Calculated properties

formula & symmetry & functional & remark & formation energy per atom [eV per atom] \\
\hline
RuOF & P3m1, trigonal & r²SCAN & doubtful: it includes the strain energy of another functional's geometry & -1.17 \\
Ga3AlSb2As2 & Pmm2, orthorhombic & r²SCAN+D3(BJ) & doubtful: it includes the strain energy of another functional's geometry & -0.32 \\
TiMoGe & I4/mmm, tetragonal & r²SCAN & - & -0.46 \\
NbCu4 & I4/m, tetragonal & MS2 & doubtful: it includes the strain energy of another functional's geometry & 0.11 \\
MgScAu2 & Fm-3m, cubic & SevenNet-l3i5 (machine-learned potential) & - & -0.76 \\
HgZnSe2 & P6_3mc, hexagonal & r²SCAN & - & -0.51 \\
MgHg4SeTe4 & R3m, rhombohedral & optB88-vdW & - & -0.32 \\
Fr6Te2SeS & P3, trigonal & r²SCAN+rVV10 & - & -1.17 \\
BaGe2Br6 & C2/m, monoclinic & rVV10 & - & -1.37 \\
BeCu2GeSe4 & I-42m, tetragonal & BLYP & - & -0.40 \\
NbNi2Zn3 & P4/mmm, tetragonal & PET-OMat-S (machine-learned potential) & - & -0.17 \\
InPbI2Br & Cm, monoclinic & HSE & - & -0.78 \\
Ca2Ag3Ga & Cm, monoclinic & r²SCAN & - & -0.35 \\
Pt4NiPd3Si4 & I-42m, tetragonal & GGA-PBEsol & - & -0.65 \\
Mo4V2C3 & P31m & SevenNet-l3i5 (machine-learned potential) & - & -0.26 \\
BaSbO3 & R-3, rhombohedral & LAK & doubtful: it includes the strain energy of another functional's geometry & -2.29 \\